LDA (SIESTA, unrelaxed, minimal basis) predicts that a Σ5(310) grain boundary in Cu with S in hole 1 has a RA of 0.7732 fΩ m².
PET-MAD (a learned potential) gives oxygen chemisorbed on a one-atom-thick cobalt overlayer on the (111) face of copper at +4 percent strain an O adsorption energy at 1/4 ML coverage of -4.98 eV, an adsorption energy of oxygen on increasing the coverage from 1/4 to 1/2 ML of -4.24 eV, an adsorption energy E_ads of the O added between 1/2 and 1 ML of -3.35 eV and a perpendicular O vibrational frequency at 1/4 ML of 476 cm⁻¹.
PET-MAD (a learned potential) gives C hopping along Si⁰-Si³⁺-NH(for O) at a Si(110)/SiO2 interface, model D (entry 28: Si-Si 2.34 Å, Si-O-Si 139°) an E_f (relative to the atom in c-Si) of 0.769 eV and an energy after the jump minus energy before of 2.65 eV.
PET-MAD (a learned potential, unrelaxed) predicts that the In-on-Si defect in atomic layer 3 (site 1, next to 4 Si atoms) of the Si/amorphous Ti0.33Si0.67 junction, sample 1 has an energy change on segregation from the bulk of 0.0327 eV.